## InGa5N6 (Cm), +2% biaxial (001) strain at constant perpendicular cell length
HSE06@PBE results
calculated minimum direct energy gap: 1.962 eV

## WMoS2Te2 (P3m1)
optB88-vdW results
calculated minimum direct energy gap: 1.169 eV

## InGaAl2O6 (R3), uniaxial strain ε = +3% along [11-20]
PBE results
calculated minimum direct energy gap: 2.744 eV

## Cd4S3Se (P-43m), +2% uniaxial strain along [110], other dimensions held
GLLB-SC results
calculated minimum direct energy gap: 1.850 eV